Calculated properties

fergusonite yttrium niobate [C2/c], neutral vacant oxygen site (4-fold site), 24-atom cell, from the pure elements | optB86b-vdW (remark: doubtful: it includes the strain energy of another functional's geometry) | E<sub>form</sub>: 6.09 eV
TaSe<sub>2</sub> (tantalum diselenide), neutral vacant selenium site in a sheet, 36-atom cell, Se-rich | PET-OMAD-S (machine-learned potential) | E<sub>form</sub>: 1.94 eV
YNi2Si2 [I4/mmm], neutral Si vacancy, 25-atom cell, from the pure elements | MACE-MPA-0 (machine-learned potential) | E<sub>form</sub>: 2.96 eV
ordered Hg<sub>0.5</sub>Zn<sub>0.5</sub>Se [R3m], neutral vacant zinc site, 28-atom cell, from the pure elements | rSCAN (remark: doubtful: it includes the strain energy of another functional's geometry) | E<sub>form</sub>: 3.07 eV
ordered Ga<sub>0.75</sub>Al<sub>0.25</sub>As [P3m1], neutral vacant gallium site (site 3 of 3), 32-atom cell, from the pure elements | DFT (LDA) (remark: doubtful) | E<sub>form</sub>: 3.22 eV
MnZrO<sub>3</sub> [R-3], neutral hydrogen in an interstitial position, 40-atom cell, from the pure elements | DFT-PBEsol | E<sub>form</sub>: 1.90 eV
HfZr2GeO8 [Pm], neutral Li interstitial, 24-atom cell, from the pure elements | DFT (r2SCAN) (remark: doubtful: it includes the strain energy of another functional's geometry) | E<sub>form</sub>: -0.16 eV
ordered MoSe<sub>1.5</sub>Te<sub>0.5</sub> [P3m1], neutral vacant molybdenum site (next to 3 Se and 3 Te), 24-atom cell, from the pure elements | MACE-MPA-0 (machine-learned potential) (remark: doubtful: it includes the strain energy of another functional's geometry) | E<sub>form</sub>: 2.78 eV
GaTeCl [Pnnm], neutral hydrogen in an interstitial position, 24-atom cell, from the pure elements | PET-MAD-S 1.6+D3(BJ) (machine-learned potential) | E<sub>form</sub>: 1.38 eV
ordered In<sub>0.8</sub>Ga<sub>0.2</sub>P [Cm], neutral gallium self-interstitial, 30-atom cell, from the pure elements | PET-OMat-S+D3(BJ) (machine-learned potential) | E<sub>form</sub>: 1.99 eV
CoNiSi<sub>4</sub> [P4/mmm], neutral silicon self-interstitial, under -1% of biaxial strain in the (001) plane, 24-atom cell, from the pure elements | SevenNet-0 (machine-learned potential) | E<sub>form</sub>: 3.76 eV
Hf<sub>2</sub>N<sub>2</sub>S [Immm], neutral nitrogen self-interstitial, 25-atom cell, from the pure elements | DFT-PBEsol (remark: doubtful) | E<sub>form</sub>: 2.23 eV